Simulation summary

Calculations on a Ga atom (bonded to 4 O; 3.96 Å from the defect) at interstitial H (charge -1; as a hydroxyl; nearest metals Zn at 2.4 Å, Zn at 2.4 Å, Ga at 2.6 Å, In at 2.9 Å and In at 3.5 Å) in amorphous InGaZnO4 of low density (5.24 g/cm³) with r2SCAN meta-GGA (remark: not checked against measurements; a learned potential made the glass; it may ionize in a larger cell; metals trap two of the electrons, and in HSE06 such forms are almost never as stable as charge +1; without the cell's charged background, about 0.2 eV higher per unit of positive charge; with the core hole its sign may differ) yield an initial-state gallium 1s core-electron binding energy minus its mean value in the film without defects of 0.11 eV and an initial-state contribution to the Ga 1s binding energy shift, referenced to the same atom with no defect present of 0.00 eV.